CoNi3Si8 (space group Fmmm), Sn substituting for Si, 1 in 16
functional: r2SCAN
substitution energy E_sub: 1.61 eV

WTi2SiC4 (space group P3m1, No. 156), Mo substituting for W (Mo_W), 1 in 4
functional: r2SCAN
substitution energy E_sub: -0.11 eV

SrLaGa2 (space group P-1), In substituting for Ga (8-fold site), 1 in 16
functional: AM05
remark: doubtful: it includes the strain energy of another functional's geometry
substitution energy E_sub: 0.21 eV

CaPd4Bi2 (space group P42/mnm, No. 136), Sr substituting for Ca (Sr_Ca), 1 in 4
functional: LDA
remark: doubtful: it includes the strain energy of another functional's geometry
substitution energy E_sub: -0.20 eV